Simulation summary

formula & system & theory & remark & result \\
\hline
a-SiO$_2$ with 4.1 surface OH sites per nm² & band of the symmetric N-C stretch of CH3 bonded to N (mixed with the rock of CH3 bonded to N; one mode per cell) at the reacting site before the step O-H* + O-SiMe2(NMe2)* → (O)2SiMe2* + HNMe2 (earlier: SiMe2(NMe2)2 binds at O-H and loses NMe2 as HNMe2), lateral cell size 1.5 nm² & rev-vdW-DF2 & not checked against measurements; one small patch, and a learned potential made the glass & IR intensity per cell with the field normal to the surface 0.0 km/mol \\
β-Si$_3$N$_4$(0001) surface terminated with 6.0 NH$_2$ and 6.0 NH per nm² & band of the scissor of NH2 bonded to Si (6 modes per cell) at the reacting site after the step N-MoF5* + NH3 → N-MoF4(NH2)* + HF (earlier: MoF6 binds at N-H and loses F as HF; one surface proton had also moved), lateral cell size 1.5 nm² & r2SCAN+rVV10 & not checked against measurements; the product may have lower forms & IR intensity per cell with the field normal to the surface 120 km/mol \\
clean Si(111)-2×2 with adatoms & band of the rock of SiH2 bonded to Cl and Si (mixed with the motion of the slab's own bonds; one mode per cell) at the reacting site after the step SiH2Cl2(g) → SiH2Cl* + Cl* (at an adatom and the nearest rest atom (bare Si and bare Si)), lateral cell size 1.5 nm² & GGA-PBEsol & not checked against measurements; the product may have lower forms; rough, from few k-points & IR intensity per cell summed over both in-plane directions 0.5 km/mol \\
Ge(100)-(2×1):H,OH (one of each per dimer, OH at the same end of every dimer in a row) & band of the bend of OH bonded to Ge (the higher in wavenumber of 2 such; one mode per cell) at the reacting site after the step O-H* + HfCl4 → O-HfCl3* + HCl, lateral cell size 1.3 nm² & GGA-PBEsol & not checked against measurements; the product may have lower forms; rough, from few k-points & IR intensity per cell summed over both in-plane directions 310 km/mol \\
hydroxylated monoclinic HfO$_2$($\bar{1}$11) with terminal and bridging OH densities of 2.3 and 2.3 nm⁻² respectively & band of the skeletal bend at C bonded to two C and N (mixed with the Hf-N stretch of NH bonded to C and Hf; skeletal bend at Hf bonded to N and six O; the 4th highest in wavenumber of 4 such; one mode per cell) at the reacting site after the step OH* + aniline → NHPh* + H2O, lateral cell size 1.3 nm² & rev-vdW-DF2 & not checked against measurements; the product may have lower forms; less sure, as it couples to atoms that were held & IR intensity per cell with the field normal to the surface 8.0 km/mol \\
a-Al$_2$O$_3$ with 7.2 surface OH sites per nm² & band of the O-H stretch of hydrogen-bonded OH bonded to two Al (one mode per cell), lateral cell size 1.1 nm² & GGA-PBEsol & not checked against measurements; one small patch, and a learned potential made the glass & IR intensity per cell with the field normal to the surface 68 km/mol \\
OH/H$_2$O-terminated GaN(0001) (3:1 ratio, all surface Ga atoms capped) & band of the Ga-O stretch of OH bonded to Ga (mixed with the torsion of OH bonded to Ga; motion of the slab's own bonds; 10 modes per cell), lateral cell size 1.0 nm² & GGA-PBEsol & not checked against measurements; the slab has an unscreened polarization field; rough, from few k-points & IR intensity per cell summed over both in-plane directions 740 km/mol \\